First-principles data

Mn6SbO12 (R-3, rhombohedral) | r2SCAN+U | O 2p orbital occupancy per atom 5.0 | centre of gravity of the occupied O 2p states with respect to the Fermi energy -3.79 eV
Mo2BiF11 (Ibam, orthorhombic) | HSE06 | theoretical Eg 2.9 eV